Calculated properties

loss of H⁺ and H₂O from [Fe(NH₃)₂(H₂O)₄]²⁺ to give [Fe(NH₃)₂(OH)(H₂O)₂]⁺ in aqueous solution by PBE0-D3(BJ)/SMD//B3LYP-D4 with 12 explicit outer waters (remark: the same calculation in ωB97M-V/SMD missed its lab check; the method's mean absolute error on like measurements is 2.2 log units) => ionisation constant pKa at 25 °C 5.7